{"compound": "O vacancy near an interface of the Hf0.5Zr0.5O2/SiO2/Si(001) stack", "system": "0.1 Å into the amorphous Hf0.5Zr0.5O2 from interface 2, the first interface of SiO2 with Hf0.5Zr0.5O2, at a site bonded to 1 Si + 2 Zr", "method": "HSE06", "remark": "one site in one model; shallow levels aren't counted; the defect moves or rebonds away from this site; includes a wider rearrangement of the stack; a lower state of another sort isn't counted; a lower structure may be missing", "energetically favored charge state with EF at the VBM of silicon [e]": 2, "equilibrium charge state at EF = EC in Si [e]": 0.00}
{"compound": "H at an O vacancy near the interface of a HfO2/SiO2 stack on Si(001)", "system": "a-SiO2 region, 0.1 Å from interface 1 (top face of Si(001) facing SiO2)", "method": "r2SCAN", "remark": "one site in one model; shallow levels aren't counted", "energetically favored charge state with EF at the VBM of silicon [e]": 1, "equilibrium charge state at EF = EC in Si [e]": -1}